Simulation summary

Calculations on Hf on Al's site next to Zr on Al's site in wurtzite AlN (P63mc) (charge 0, spin 1, about Cs symmetry, nucleus: Al with 4 N at 1.87 to 1.92 Å, 4.67 Å from the atom with the most spin) with HSE06 hybrid DFT (remark: the ground state is unsure; the isotropic part lacks core polarization) yield an isotropic component of the aluminum-27 hyperfine interaction of 8.82 MHz and a ²⁷Al dipolar hyperfine coupling b (A$_∥$ = a$_{iso}$ + 2b) of 0.47 MHz.
With PBE0-D3(BJ)//ωB97X-D3(BJ), we obtain for the gas-phase dissociative ionization e⁻ + Sc(OH)(OiPr)2 → Sc(OiPr)2 + OH⁺ + 2 e⁻ (remark: not checked against measurements) a thermochemical threshold at 0 K of 18.17 eV.
With PBEsol on HSE06 geometries, we obtain for Os substituting for Zr in m-O$_2$Zr (charge -3, spin 1/2, about C1 symmetry, nucleus: Zr with 7 O at 2.05 to 2.36 Å, 3.65 Å from the atom with the most spin) (remark: hardly checked against measurements for such a metal; this charge is never the stable one; the isotropic part is numerically unsure by about 3 MHz; the isotropic part lacks core polarization) an isotropic ⁹¹Zr HFCC of -6.21 MHz.
With PBEsol on rescaled r²SCAN geometries, we obtain for H bound to the N vacancy in tetragonal N$_5$Ta$_4$ (I4/m) (lowest-energy N site, H coordinated to 5 Ta) (remark: not checked against measurements) an E$_b$ of interstitial H to the vacancy (no ZPE, E$_b$ > 0 for attraction) of 1.34 eV and a trapping energy of interstitial hydrogen at the vacancy (positive if trapping is favourable, including r2SCAN zero-point energy) of 1.49 eV.
Calculations on Ge interstitial at the interstitial-type Frank partial dislocation in cubic Si (Fd$\bar{3}$m) (Burgers vector 1/3⟨111⟩, line along ⟨110⟩, fault plane (111), core structure: 5/7 ring, with every atom fourfold, one defect per 15.4 Å of line) with r2SCAN meta-GGA yield a nearest-neighbour distance of Ge in the bulk, charge state +2 of 2.49 Å and a Löwdin charge of Ge in the bulk, charge state +2 of 0.24 e.
Calculations on the bond scission of adsorbed (CH$_3$)$_3$CNH$_2$ that gives CH$_3$C(CH$_2$)(CH$_3$)NH$_2$* and H* on cobalt (0001) with rev-vdW-DF2 (remark: not checked against measurements) yield a ΔE of reaction with adsorbates at infinite separation of 0.10 eV.
With RPBE//r²SCAN+rVV10, we obtain for the ligand transfer O* + SiF4 → O-SiF3* + F*, which hands F to a top In atom (originally bonded to 5 O) on clean In$_2$O$_3$(111) surface of the bixbyite phase (surface unit cell of 1.78 nm²) (remark: not checked against measurements; a higher saddle may lie on the way; the ligand ends on another atom; the saddle covers only a later part of the step; the saddle covers only part of the step) a barrier height for the reverse reaction of 0.99 eV.
With a mean-field microkinetic model on optB88-vdW//rev-vdW-DF2 (worse than guessing on published processes), we obtain for thermal ALD of HfSi from the precursor HfF$_4$ with SiHCl$_3$ as second and H$_2$ as third reactant on Si-terminated HfSi(210) (axes b < c < a) (doses: 10 Pa for 2 s then 100 Pa for 10 s then 100 Pa for 10 s, with 5 s purges) (remark: this model missed its lab check; some by-products' volatility is assumed; no growth of HfSi, with solid HfCl3 favoured; that may be false, as this functional puts deposition too far uphill) a net growth per cycle of hafnium at a deposition temperature of 100 °C of 0.00 atoms/nm² and a net growth per cycle of silicon at a deposition temperature of 100 °C of 0.00 atoms/nm².
Calculations on an H atom (of a hydroxyl; nearest O at 0.979 and 2.02 Å; its O has In at 2.18 Å (which has 6 O), Ga at 2.24 Å (6 O), In at 2.25 Å (6 O)) at interstitial H (charge +1; as a hydroxyl; nearest metals Ga at 2.6 Å, In at 2.7 Å, In at 2.8 Å, In at 2.8 Å and Ga at 3.1 Å) in amorphous indium-gallium oxide (2:1 In:Ga) with LAK on r²SCAN geometries (remark: such values missed their lab check, which had only other elements; a learned potential made the glass) yield a ²H QCC (C_Q) of 0.252 MHz and a η (EFG) of 0.03.
Calculations on Ni(CO)4 adsorbed on Ni-terminated δ-Ni2Si(100) (axes b < a < c) precovered with 5.7 CH3 per nm² (1.05 nm² cell) with rev-vdW-DF2 (remark: the layer rearranges into a higher form than its reference, and a lower one may exist; it may split as it lands) yield a net charge of the adsorbed species by Bader analysis of -0.53 e, a ΔΦ (after minus before adsorption) of 1.07 eV and a top harmonic vibrational frequency of the adsorbed species of 2025 cm-1.
With optB88-vdW on rev-vdW-DF2 geometries, we obtain for an ordered monolayer of the phosphonic acid C11H23O3P (R-PO(OH)2 → RPO3H* + ½ H2, R = undec-10-enyl) on clean nickel (111) surface (grafting density 3.85 molecules/nm², 1 per simulation cell) (remark: not checked against measurements; noisy by about 0.05 eV) a work function of the bare surface of 5.39 eV.
Calculations on the Sn–Lu complex ($\mathrm{Sn_{Hf}}$–$\mathrm{Lu_{Hf}}$) in baddeleyite-type HfO$_2$ (lowest-energy structure taken separately for each charge) with HSEsol (remark: not checked against measurements) yield a relaxation volume in charge state +1 with the Fermi level at the valence band maximum of 7.3 Å³ and a relaxation volume ΔV$_{rel}$ of the +1 charge state, Fermi energy at the conduction band edge of 9.2 Å³.
With ωB97X-D3(BJ), we obtain for the pre-reactive complex for WCl$_5$ + cyclo-(OSiH$_2$OSiH$_2$OSiH$_2$OSiH$_2$) → W(OSiH$_2$OSiH$_2$OSiH$_2$OSiH$_2$Cl)Cl$_4$ (gas phase) (doublet; second reactant: a molecular model of a siloxane ring of four Si; surface modeled: silica) an entropy change from the isolated reactants at 298 K and 1 bar of -192.8 J/(mol K), a net charge of the first reactant fragment from Hirshfeld population analysis of -0.05 e and a sum of atomic spin populations over the first reactant of 0.98.
Calculations on a bilayer of GaSe-type Ga2SeTe (Te-Ga-Ga-Se from the bottom) on SnSe2 sliding from AbC AbbA to AbC BccB stacking (site letters run upward, cations lowercase and anions uppercase, layers constrained to equal in-plane lattice constants) with HSE06-D3(BJ) on r²SCAN+rVV10 geometries (remark: not checked against measurements) yield a change in the electrostatic potential offset (upper vacuum plateau minus lower) of -1.9 mV and a switchable vertical polarization in 2D (half the absolute difference in areal dipole density between the two states) of 0.008 pC/m.
With DFT (PBEsol), we obtain for the band of the skeletal bend at Sn bonded to six O (mixed with the Hf-O stretch of O bonded to Hf and three Sn; skeletal bend at Hf bonded to three Cl and three O; one mode per cell) at the reacting site after the step HfCl4 → HfCl3* + Cl* on bare SnO$_2$(110) in the rutile structure (1.3 nm² supercell) (remark: such values missed their lab check in r2SCAN+rVV10; the product may have lower forms; less sure, as it couples to atoms that were held) a harmonic vibrational frequency of 354 cm-1.
With ωB97X-D3(BJ), we obtain for the precursor complex for the gas-phase CoCl$_2$ + SiCl$_2$ → Co(SiCl$_3$)Cl insertion (on the quartet potential energy surface) an entropy change from the isolated reactants at 298 K and 1 bar of -163.5 J/(mol K), a Co–Cl distance for the extra bond between the two reactants of 2.39 Å, a bond order (Mayer) of the additional Co···Cl bonding interaction between the reactants of 0.45, a net charge of the first reactant fragment from Hirshfeld population analysis of -0.06 e and a sum of atomic spin populations over the first reactant of 2.86.